Calculated properties

formula; case; theory; result
transition state of the gas-phase reaction Hf(MeCp)2(CH3)2 + Si(OH)2(OSiH3)2 → Hf(OSi(OH)(OSiH3)2)(MeCp)(CH3)2 + MeCpH; "singlet path; second reactant: a molecular model of a geminal silanol; surface modeled: silica; MeCpH: 1-methylcyclopentadiene"; ωB97X-D3(BJ); "length of the breaking Hf–C bond 2.60 Å; Hf-C Mayer bond order (breaking bond) 0.76; length of the breaking H–O bond 1.24 Å; H-O Mayer bond order (breaking bond) 0.35; d(Hf–O) of the forming bond 2.14 Å; Mayer bond order of the forming Hf-O bond 0.50"
the transition state of the gas-phase reaction Hf(CH3O)(MeCp)2(CH3) + cyclo[NHSiH2NHSiH2] → Hf(cyclo[NSiH2NHSiH2])(CH3O)(MeCp)(CH3) + MeCpH; "singlet path; second reactant: a molecular model of a silazane ring of two Si; surface modeled: silicon nitride; MeCpH: 1-methylcyclopentadiene"; ωB97X-D3(BJ); "length of the breaking Hf–C bond 2.78 Å; Hf-C Mayer bond order (breaking bond) 0.49; length of the breaking H–N bond 1.39 Å; H-N Mayer bond order (breaking bond) 0.29; d(Hf–N) of the forming bond 2.18 Å; Mayer bond order of the forming Hf-N bond 0.62"